DFT results

1. wurtzite GaN (P63mc), Fe on Ga's site next to a vacancy of N, charge +1, spin 5/2, about Cs symmetry, nucleus: Ga with 3 N at 1.92 Å, 3.23 Å from the atom with the most spin: HSE (remark: the isotropic part lacks core polarization) gallium-69 contact hyperfine constant 11.0 MHz, dipolar hyperfine coupling T(⁶⁹Ga) (A∥ = A_iso + 2T) 1.74 MHz